DFT results

Formula	Method	Remark	Harmonic specific heat at 100 K [J/g·K]	Harmonic specific heat at 150 K [J/g·K]	Harmonic specific heat at 200 K [J/g·K]	Harmonic specific heat at 250 K [J/g·K]	Harmonic specific heat at 300 K [J/g·K]	Harmonic specific heat at 400 K [J/g·K]
amorphous Co50Fe21Ta17Nb12	DFT (r2SCAN)	a learned potential made the glass	0.181	0.233	0.258	0.272	0.280	0.288